According to rev-vdW-DF2, the decomposition of *HCOOH to *HCO and *OH on N(CH3)2-modified Mo(110) (N(CH3)2 coverage 4.5 nm⁻²) (surface cell area 1.12 nm²) (remark: this method missed its lab check on clean surfaces' barriers; the layer rearranges into a higher form than its reference, and a lower one may exist; any barrier to entering the layer is left out) has an energy of the transition state relative to the gas-phase reactant of -0.49 eV.